With RPBE on r2SCAN geometries, we obtain for Pt(i) migration in titanium diboride (TiB2) [P6/mmm, #191] (remark: not checked against measurements; may not be converged with the cell's size) a highest saddle-point energy along the Pt diffusion path relative to bulk Pt of 11.58 eV.
Calculations on Rh(i) migration in titanium (Ti) [P63/mmc, #194] with optB86b-vdW on r2SCAN geometries (remark: not checked against measurements) yield a highest saddle-point energy along the Rh diffusion path relative to bulk Rh of 0.85 eV.
With DFT-r2SCAN, we obtain for Fe(i) migration in tungsten (W) [Pm-3n, #223] (remark: not checked against measurements) a highest saddle-point energy along the Fe diffusion path relative to bulk Fe of 6.09 eV.